Computed values

formula & space group & method & remark & energy of mixing from BaSrTi2O6 and BaSrZr2O6 in the Fm-3m structure [meV/atom] \\
\hline
BaSrZrTiO$_6$ & F$\bar{4}$3m & r²SCAN & doubtful: it includes the strain energy of another functional's geometry & -2.403 \\